DFT results

Y2PdAg in Fm-3m, no. 225 was studied in r2SCAN, where its lattice constant a equals 7.116 Å.
In3BiTe in P2_1/m, no. 11 was studied in PBEsol, where its lattice constant a equals 7.120 Å, its lattice constant b equals 4.598 Å, its lattice constant c equals 9.663 Å, its density equals 7.570 g/cm³, its mean distance to the nearest neighbour equals 3.062 Å and its β of the conventional cell equals 109.2 °.
ZrTa2Nb3 in P4/mmm, no. 123 was studied in r2SCAN, where its lattice constant a equals 3.335 Å and its lattice constant c equals 10.15 Å.
Hg_Al in CsCl-type FeAl (x_Hg = 12.5%) was studied in r2SCAN (remark: doubtful: the cells may be in different spin or electronic states, so their differences needn't come from the stated change), where its lattice constant a equals 2.966 Å, its mean distance from the doped site to its 8 nearest neighbours equals 2.678 Å and its change in volume per atom equals 12.83 %.
Within r2SCAN, Ge substituting for Al in Y2CoAl in P4/mmm (1 in 8) is found to have a lattice constant a of 3.479 Å, a lattice constant c of 7.170 Å, a mean distance from the doped site to its 14 nearest neighbours of 3.311 Å and a change in volume per atom of -0.422 %.
La2Zr2O7 in Fd-3m was studied in PBEsol, where its lattice constant a equals 10.74 Å. Measurements on it find a = 10.793 Å (298 K).
Pd_Si in HfNi2Si2 in I4/mmm, no. 139 (x_Pd = 5.56%) was studied in r2SCAN, where its lattice constant a equals 3.733 Å, its lattice constant c equals 9.665 Å, its mean distance from the doped site to its 5 nearest neighbours equals 2.421 Å and its change in volume per atom equals 0.933 %.
Within r2SCAN, In4GaAsSb4 in R3m is found to have a lattice constant a of 4.515 Å and a lattice constant c of 55.38 Å.
Within r2SCAN, Cu_Mg (site 2 of 2) in Mg3Sc9O2 in P-3m1, no. 164 (site fraction 1/6) is found to have a lattice constant a of 6.342 Å, a lattice constant c of 7.788 Å, a mean distance from the doped site to its 12 nearest neighbours of 3.144 Å and a change in volume per atom of -2.372 %.
Si_B (site 2 of 2) in LiZnBO3 in P-1, no. 2 (site fraction 1/8) was studied in r2SCAN, where its lattice constant a equals 5.095 Å, its lattice constant b equals 6.233 Å, its lattice constant c equals 8.105 Å, its mean distance from the doped site to its 3 nearest neighbours equals 1.613 Å and its change in volume per atom equals 5.150 %.
A (10-10) film of FeGa2Al6 (about 12 Å thick (on the ordered crystal's own axes)) was studied in PBEsol, where its lattice constant a equals 3.265 Å, its lattice constant b equals 7.001 Å, its mean distance to the nearest neighbour equals 2.518 Å and its height between the outermost atoms equals 10.47 Å.
Within r2SCAN, Al substituting for Si in Hf6NiSi2 in P-62m (1 in 6) is found to have a lattice constant a of 7.528 Å, a lattice constant c of 3.424 Å, a mean distance from the doped site to its 9 nearest neighbours of 2.905 Å and a change in volume per atom of 0.794 %.